Compound	Case	Theory	Quadrupole coupling eQVzz/h of ⁶⁹Ga [MHz]	Net spin on the atom (in its Voronoi cell) [electrons]
hexagonal GaN	gold substituting for gallium, charge -1, spin 1/2, about C3v symmetry, nucleus: Ga with 4 N at 1.88 to 1.96 Å, 3.21 Å from the atom with the most spin, mean of 6 alike	r2SCAN on HSE06 geometries	-16.9	-0.001